Formula & Space group & System & Theory & Remark & Electron effective mass [m_e] \\
\hline
GeBiSbTe4 & R3m & - & rev-vdW-DF2 & - & 0.09 \\
orthorhombic Al$_3$SbAs$_2$ & Cmc2$_1$ & - & r²SCAN & doubtful & 0.30 \\
LaY5Nb2O14 & C2/m & - & GGA-PBEsol & doubtful & 1.88 \\
ZrAsBr & P3m1 & sheet, 1 layer & PW91 & - & 1.73 \\
trigonal ordered GaTe$_{0.5}$Se$_{0.5}$ & P3m1 & - & LDA & doubtful: the gap is so narrow that the bands may be inverted & 0.09 \\
RbK2AuO & P4/mmm & - & GGA-PBEsol & doubtful: the gap is so narrow that the bands may be inverted & 0.34 \\
trigonal ordered In$_{0.5}$Al$_{0.5}$N & P3m1 & - & GGA-PBE & - & 0.14 \\
rhombohedral ordered AlP$_{0.5}$As$_{0.5}$ & R3m & - & LDA & - & 0.32 \\